DFT results

Formula & Space group & Case & Theory & Remark & Band gap (at r2SCAN's highest stress) [eV] \\
\hline
InAs & F$\bar{4}$3m & tensile axis ∥ [221], all other σ$_{ij}$ = 0 & HSE06 on r²SCAN geometries & on a coarse k-mesh that may miss the band edges & 0.22 \\
AlAs & F$\bar{4}$3m & tensile axis [111], superimposed isotropic tension held at 2 GPa, remaining stresses relaxed, with the hydrostatically expanded crystal as the stress and strain reference & HSE06 on r²SCAN geometries & on a coarse k-mesh that may miss the band edges & 0.92 \\